Calculated properties

Q: What does r²SCAN+rVV10 give for a (10-1) slab of ordered TlSbTe0.5Se0.5S (P-1, #2)?
A: The surface energy σ is 0.3 J m⁻².